* SmAlO3 in Pnma: r²SCAN (remark: with a line 90% as strong at 197 cm⁻¹) position of the strongest Raman peak between 120 and 400 cm⁻¹ 306 1/cm
* Mg3CdTe4 in P-4m2: Boltzmann equation in r2SCAN+rVV10 coherence fraction κC/(κP + κC) at 300 K from r2SCAN BTE calculations 1.00 %, ratio of largest to smallest principal lattice thermal conductivity at 300 K from the phonon Boltzmann equation at the r²SCAN level 1.37, κ_lat along the lowest-conductivity axis (T = 300 K, r2SCAN+rVV10) 4.80 W m⁻¹ K⁻¹, r2SCAN Boltzmann-equation mean phonon linewidth relative to frequency at 300 K 1.10 %, average lattice thermal conductivity at 300 K from the Boltzmann transport equation with r2SCAN 6.01 W m⁻¹ K⁻¹